Calculated properties

LDA run on Ag2Ga2SeS3 (space group Cm), P1 chemical order, 67% hetero-pairs (remark: doubtful: it includes the strain energy of another functional's geometry) finished: E − E(C2 ordering) = 30.10 meV per atom
HSE06 run on Sc3InGa2N6 (space group C2/m), C2/m order with 40% unlike pairs (remark: doubtful: it includes the strain energy of another functional's geometry) finished: E − E(C2 ordering) = -10.05 meV per atom
r2SCAN run on Hf2ZrCN2 (space group C2), Imm2 site ordering (remark: doubtful: it includes the strain energy of another functional's geometry) finished: E − E(C2 ordering) = 0.606 meV per atom
PBE run on InGaAs2 (space group C2), P-4m2 site ordering finished: E − E(C2 ordering) = 6.835 meV per atom
r2SCAN run on Nb4AsP3 (space group Cc), Cc chemical order, 50% hetero-pairs (remark: doubtful: it includes the strain energy of another functional's geometry) finished: E − E(C2 ordering) = -1.113 meV per atom
PET-OMat-S (machine-learned potential) run on TaNbP2 (space group Imm2) finished: E − E(C2 ordering) = 0.517 meV per atom
LDA run on In2Ga2AlSb5 (space group F222) (remark: doubtful: it includes the strain energy of another functional's geometry) finished: E − E(C2 ordering) = -1.668 meV per atom